formula, symmetry, case, method, remark, result
amorphous Ta2O5 with a surface OH density of 4.7 nm⁻², -, "surface O atom (bonded to 2 Ta, and to Ta of the adsorbate; 1.9 Å below the adsorbate-free surface's top heavy atom) beside the adsorbed product of the step O-H* + O-Ta(NMe2)4* → (O)2Ta(NMe2)3* + HNMe2 (earlier: Ta(NMe2)5 binds at O-H and loses NMe2 as HNMe2), at a coverage of 0.79/nm²", r2SCAN ΔSCF on r2SCAN+rVV10 geometries, "its lab check passed, but had no case like this; one small patch, and a learned potential made the glass; the surface is metastable, as it has a lower form; the product may have lower forms", "O 1s core ionization energy (relative to the vacuum level of the surface with no adsorbate, calibrated using one experimental peak) 535.69 eV; E_B(O 1s) − E_B(substrate O 1s) 0.45 eV; O 1s initial-state shift vs. the substrate line 0.36 eV; final-state term of ΔE_B(O 1s) relative to the substrate peak 0.09 eV"
rutile GeO2, "P42/mnm, #136", "Au on the Ge site, charge 0, spin 1/2, about C2h symmetry, nucleus: Ge with 6 O at 1.86 to 1.91 Å, 3.47 Å from the atom with the most spin, mean of 4 alike", r2SCAN on HSE06 geometries, the isotropic part lacks core polarization, a_iso(⁷³Ge) -3.00 MHz; uniaxial part (A∥ − A_iso)/2 of the Ge-73 hyperfine tensor -0.15 MHz
amorphous InGaZnO4 surface with 6.9 OH groups per square nanometer, -, "reaction O-InEt2* + H2O → O-InEt(OH)* + C2H6 (co-reactant's ligand exchange; following O-H* + InEt3 → O-InEt2* + C2H6; the grafted In is bonded to two O of the surface), 1.16 nm² surface cell", RPBE//r2SCAN+rVV10, not checked against measurements; one patch of a glass that a learned potential made; other bonds change too, "ΔE_rxn (separated reactants → separated products) -0.60 eV; energy of reaction with all products still adsorbed, relative to the isolated reactants -0.13 eV; energy change on desorption of the product molecule (adsorbed → gas) -0.47 eV"
"α-Al2O3 (surface orientation (1-102), no adsorbates)", -, "ordered monolayer of the amine C12H27N (R-NH2 → RNH2*, R = dodecyl), grafting density 4.11 molecules/nm², 1 per simulation cell", rev-vdW-DF2, -, no. of gauche bonds in tails 0 per cell; ⟨N_bonds⟩ (molecule–surface) 1 per molecule; adsorbate–surface N–Al bond length 2.02 angstrom
the reactant complex of the gas-phase ligand exchange TaI5 + Al(N(CH3)2)3 → Ta(N(CH3)2)I4 + Al(N(CH3)2)2I, -, singlet, PW6B95-D3(BJ)//ωB97X-D3(BJ), not checked against measurements, H − H(separated reactants) at 298 K -46.3 kJ/mol
amorphous InZnO_x (In/Zn = 2/1), -, "O atom (of a hydroxyl; neighbours Zn at 2.05 Å (which has 4 O), In at 2.21 Å (6 O), Zn at 2.30 Å (5 O); H at 0.996 Å; 1.0 Å from the defect) at interstitial H (charge +1; as a hydroxyl; nearest metals Zn at 2.4 Å, In at 2.7 Å, In at 2.7 Å, Zn at 2.8 Å and In at 2.9 Å), 1 eV line broadening, absolute energy scale set by the measured peak of ZnO", r2SCAN with a full core hole, such values missed their lab check; a learned potential made the glass; includes a lasting rearrangement of the glass, O K-edge onset energy (σ = 0.25 Mb) 533.55 eV; normalized first moment of the O K-edge XAS spectrum over 528–548 eV 539.16 eV; energy position of peak 1 of 2 in the O K-edge X-ray absorption near-edge structure 536.0 eV; absorption peak position E_peak at the O K edge (peak 2 of 2) 539.0 eV
tetragonal HfO2, "P42/nmc, #137", Li on the Hf site, DFT (r2SCAN), -, d_NN(Li–O) at q = +2 2.01 angstrom; lithium displacement from the lattice site in the +2 charge state 0.45 angstrom; d_NN(Li–O) at q = +1 1.99 angstrom; lithium displacement from the lattice site in the +1 charge state 0.48 angstrom; d_NN(Li–O) at q = -1 1.98 angstrom; lithium displacement from the lattice site in the -1 charge state 0.36 angstrom
gaseous BMe2(OSiMe3), -, name: dimethyl(trimethylsiloxy)borane, G0W0@ωB97X-D3(BJ)//ωB97X-D3(BJ), -, "binding energy of occupied level 7, counted from the highest, with levels of like energy grouped 14.3 eV; binding energy of occupied level 8, counted from the highest, with levels of like energy grouped 14.6 eV; binding energy of occupied level 9, counted from the highest, with levels of like energy grouped 15.0 eV; binding energy of occupied level 10, counted from the highest, with levels of like energy grouped 15.1 eV; binding energy of occupied level 11, counted from the highest, with levels of like energy grouped 18.1 eV"
"Mo(211) surface carrying 8.3 adsorbed sulfur atoms per nm², with no termination before adsorption", -, "removal of one surface atom as Mo(g), surface unit cell of 0.97 nm²", RPBE//r2SCAN+rVV10, "not checked against measurements; a rebuilt layer, which a real surface needn't reach; an upper bound; r2SCAN+rVV10's magnetism here may be an artefact", "lowest removal energy found among the sites, with any ligands supplied by the surface 6.00 eV"
bare rutile SnO2(110), -, "etch step *SnCl2 + HCl(g) → *SnCl2-Cl + H (on 1 O) (HCl splitting its H-Cl bond; once the site has reacted with 2 HCl), 1.29 nm² cell", r2SCAN+rVV10, not checked against measurements; a surface atom is also pulled from its site; other bonds change too; sensitive to the slab's thickness; the product isn't quite the equation's, E(product) − E(separated reactants) -2.18 eV
tetragonal (P42/nmc) HfO2 with Ca on 6.25% of the cation sites and compensating vacancies on 3.12% of the O sites, -, "clamped to the polar phase's (111) plane at 0% biaxial strain, in its own lowest orientation, one quasi-random Hf30Ca2O62 cell", r2SCAN+rVV10, "this method missed its lab check; the tetragonal cell is distorted, and is tetragonal only on average", total energy relative to the ferroelectric orthorhombic (Pca2_1) film -11.5 meV per formula unit
amorphous InZnO_x (In/Zn = 1/1), -, "O atom (bonded to 1 In and 3 Zn; 3.37 Å from the defect) at interstitial H (charge +1; as a hydroxyl; nearest metals Zn at 2.5 Å, In at 2.6 Å, In at 2.6 Å, In at 2.7 Å and In at 3.1 Å)", HSE06 on r2SCAN geometries, such values missed their lab check; a learned potential made the glass; includes a lasting rearrangement of the glass, C_Q (e²qQ/h) of ¹⁷O 2.28 MHz
monoclinic ZrO2, "P21/c, #14", "Ca on the Zr site neighboring a vacant O site, S = 1/2 center of charge +1 and roughly C1 symmetry, on the O site coordinated by 3 Zr at 2.09 Å on average", PBEsol on HSE06 geometries, this charge is never the stable one, spin population summed over all Ca atoms 0.00 electrons; spin population summed over all O atoms 1.03 electrons; spin population summed over all Zr atoms -0.03 electrons
first transition state in the aqueous oxidation of the Si-Si bond of SiH(OH)2-SiH3 (a cluster model of silicon) by H2O2 with NH3, -, "3 further explicit waters, etchant at 1 mol/L, its parts already together, multistep oxidation; at this point: Si-O forms", B3LYP-D4/C-PCM, -, "internuclear distance of the scissile Si–Si bond to the leaving group 2.341 angstrom; unsigned wavenumber of the imaginary mode 48 cm^-1; r(Si–O, forming) 2.409 angstrom; ∠(incoming group···central atom–leaving group) 75 degrees"
the reaction Rh(EtCp)(cod)* → Rh(cyclo[CCH2CH2CHCHCH2CH2CH])(EtCp)* + H* on Rh(211) precovered with 7.9 NH per nm², -, "1.78 nm² cell, cod: 1,5-cyclooctadiene", harmonic transition-state theory on rev-vdW-DF2, "this method missed its lab check on clean surfaces' barriers; any barrier to entering the layer is left out; may be too fast, as any rise to the separated fragments isn't counted", "log10 of the reactive uptake coefficient at 300 °C, excluding site blocking by the layer -2.0"
W(CO)6 on the bare nickel (111) surface, -, "molecular adsorption, coverage 1.20 nm⁻²", vdW-DF2, "at best metastable, as a reacted form is lower in r2SCAN+rVV10", length of the shortest adsorbate-to-surface C-Ni bond 1.87 angstrom
NH3-assisted Si-Ge hydrolysis step in aqueous etching of SiGe (modeled by the Si(OH)3-GeH3 cluster), -, "explicit solvation by 3 further H2O, 1 mol dm⁻³ etchant, by an associative mechanism", ωB97M-V/C-PCM//B3LYP-D4, this method missed its lab check, "G_rel of the product complex (25 °C, reference: infinitely separated reactants) -61.8 kJ/mol"
the gas-phase protolysis Sn(OH)Cl3 + H2O → Sn(OH)2Cl2 + HCl, -, -, ωB97M-V//ωB97X-D3(BJ), -, ΔH of reaction at 298 K 53.5 kJ/mol; molar Gibbs energy change on reaction at 100 °C and a pressure of 1 bar 54.2 kJ/mol; molar Gibbs energy change on reaction at 200 °C and a pressure of 1 bar 54.0 kJ/mol; molar Gibbs energy change on reaction at 300 °C and a pressure of 1 bar 53.7 kJ/mol; molar Gibbs energy change on reaction at 400 °C and a pressure of 1 bar 53.1 kJ/mol
amorphous indium gallium zinc oxide with an atomic ratio of In:Ga:Zn = 1:4:1, -, "O atom (bonded to 2 Ga and 1 Zn at 1.83 to 2.03 Å), quenched structure 7, no defects", DFT (r2SCAN), such values missed their lab check; a learned potential made the glass, C_Q (e²qQ/h) of ¹⁷O 5.01 MHz; electric-field-gradient (EFG) asymmetry η 0.30
CoCp(CO)2 adsorbed on bare InP(110), -, "molecular adsorption, coverage 0.68 nm⁻²", rev-vdW-DF2//r2SCAN+rVV10, the same calculation in r2SCAN+rVV10 missed its lab check, "energy of adsorption, negative when adsorption is favorable -0.79 eV"
oxygen vacancy in amorphous In–Sn–Zn–O (In:Sn:Zn = 3:1:2), -, -, DD-PBE0, "a learned potential made the glass; leaves out levels buried in the valence band; some of its traps are shallow in r2SCAN, and may ionise in a larger cell", "σ(occupied KS defect level) over sites, q = 0 0.43 eV"
Ir(acac)(CO)2 adsorbed on the (111) surface of Ir precovered by B at 23.0 per nm², -, "1.61 nm² cell, acac: acetylacetonate", rev-vdW-DF2, the layer has a lower arrangement that the search missed; the search may have missed a lower arrangement of the layer, "d(Ir_ads–B_surf), shortest 2.22 angstrom; d(C_ads–B_surf), shortest 1.62 angstrom; d(O_ads–B_surf), shortest 1.40 angstrom; longest carbon-carbon bond length in the adsorbate 1.56 angstrom; Ir–O bond length in the adsorbate 2.24 angstrom; longest carbon-oxygen bond length in the adsorbate 1.41 angstrom"
cubic PtAl2, "Fm-3m, #225", W on the Al site, DFT (r2SCAN), -, q_Bader(W) 0.91 e; magnetic moment on the W atom 0 μ_B; relaxation volume ΔV_rel 2.5 Å^3; d_min(W-Pt) 2.54 angstrom; d_min(W-Al) 2.97 angstrom
"Si nitride Si-N scission by HCl (Si(NH2)3-NH2 cluster, aqueous phase)", -, "3 additional explicit water molecules, 1 M preassociated etchant, direct pathway without adduct formation", ωB97M-V/SMD//B3LYP-D4, this method missed its lab check; another of the molecules may react from a side branch more easily; a lower path may exist; ωB97M-V's Si-N barriers are far below those from measured etch rates, "ΔΔG‡_solv (continuum model, 25 °C) 15.6 kJ/mol; ΔH_therm contribution to ΔG‡(25 °C) 0.9 kJ/mol; entropic contribution (−TΔS‡) to the Gibbs free energy of activation at 25 °C -1.7 kJ/mol"